{"formula": "ZrH3 (zirconium trihydride)", "sg": "No. 223", "xc": "r²SCAN", "ρ_calc [g/cc]": 5.48, "ΔE vs. competing phases [meV/atom]": 72, "atomization energy per atom [eV/atom]": 3.58, "DOS at the Fermi level [per eV per atom]": 0.21}
{"formula": "chalcopyrite BeCN2", "sg": "I-42d", "xc": "r²SCAN", "ρ_calc [g/cc]": 3.34, "ΔE vs. competing phases [meV/atom]": 130, "atomization energy per atom [eV/atom]": 5.71}
{"formula": "BaY3Te4", "sg": "No. 166", "xc": "r2SCAN+rVV10", "ρ_calc [g/cc]": 5.97, "ΔE vs. competing phases [meV/atom]": 36, "atomization energy per atom [eV/atom]": 4.82, "DOS at the Fermi level [per eV per atom]": 0.50}
{"formula": "Sr18PdTi6Ge2O36", "sg": "Fmmm", "xc": "r²SCAN", "ρ_calc [g/cc]": 5.26, "ΔE vs. competing phases [meV/atom]": 21, "atomization energy per atom [eV/atom]": 5.82}
{"formula": "CoNi3H8", "sg": "No. 221", "xc": "PBEsol", "ρ_calc [g/cc]": 6.34, "ΔE vs. competing phases [meV/atom]": 34, "DOS at the Fermi level [per eV per atom]": 0.20}
{"formula": "CaCu2Ga8", "sg": "No. 139", "xc": "r²SCAN", "ρ_calc [g/cc]": 6.26, "ΔE vs. competing phases [meV/atom]": 8, "atomization energy per atom [eV/atom]": 3.21, "DOS at the Fermi level [per eV per atom]": 0.26}
{"formula": "Y3Pd7Au2", "sg": "No. 65", "xc": "r2SCAN+rVV10", "ρ_calc [g/cc]": 11.25, "ΔE vs. competing phases [meV/atom]": 15, "atomization energy per atom [eV/atom]": 5.20, "DOS at the Fermi level [per eV per atom]": 0.13}
{"formula": "AgTcO4 (silver pertechnetate)", "sg": "No. 141", "xc": "r2SCAN+rVV10", "ρ_calc [g/cc]": 4.97, "ΔE vs. competing phases [meV/atom]": 59, "atomization energy per atom [eV/atom]": 4.70}
{"formula": "KCoPt2O6", "sg": "P-31m", "xc": "r2SCAN+U", "ρ_calc [g/cc]": 6.44, "ΔE vs. competing phases [meV/atom]": -36}
{"formula": "KGeNbO5", "sg": "No. 33", "xc": "r²SCAN", "ρ_calc [g/cc]": 3.79, "ΔE vs. competing phases [meV/atom]": 1, "atomization energy per atom [eV/atom]": 5.59}
{"formula": "FeAlF6", "sg": "R-3", "xc": "r2SCAN+U", "ρ_calc [g/cc]": 3.51, "ΔE vs. competing phases [meV/atom]": 13}
{"formula": "HgAlSbTe", "sg": "Pmn21", "xc": "r²SCAN", "ρ_calc [g/cc]": 6.19, "ΔE vs. competing phases [meV/atom]": 13, "atomization energy per atom [eV/atom]": 2.48}